Calculated properties

| Formula | Space group | Case | Method | Quadrupole coupling eQVzz/h of ¹¹B [MHz] | Net spin on the atom (in its Voronoi cell) [electrons] | Net p spin on the atom (in its PAW sphere) [electrons] |
|---|---|---|---|---|---|---|
| BN | F-43m, no. 216 | C substitutional on N neighboring a C substitutional on N (C_N–C_N), charge -1, spin 1/2, about C2v symmetry, nucleus: B with 4 N at 1.55 to 1.57 Å, 3.05 Å from the atom with the most spin, mean of 4 alike | HSE06 | -0.13 | 0.003 | 0.003 |